Calculations on neutral Si–O bond hydrolysis in SiF3–OSi(OH)2F (SiO2 cluster model) in water (3 further explicit waters, in pure water, associative path) with ωB97M-V/C-PCM//B3LYP-D4 (remark: this method missed its lab check; the change with temperature is unreliable) yield a log10 k (Eyring, per bond, k in s⁻¹, 80 °C, pure water) of 7.0 and a log10 k (Eyring, per bond, k in s⁻¹, 160 °C, pure water) of 6.3.
Calculations on Si–F bond cleavage in Si(OH)3-F by H2O in aqueous solution (3 further explicit waters, in pure water, associative path) with ωB97M-V/C-PCM//B3LYP-D4 (remark: this method missed its lab check; the change with temperature is unreliable) yield a log10 k (Eyring, per bond, k in s⁻¹, 80 °C, pure water) of -1.1 and a log10 k (Eyring, per bond, k in s⁻¹, 160 °C, pure water) of -0.3.